Computed values

We ran MACE-MPA-0 (machine-learned potential) on ordered Mg0.4Cd0.6S0.6Se0.4 [Imm2] ([001] axis strained uniaxially by +1%) and found that its average volume per atom is 26.6 Å3/atom.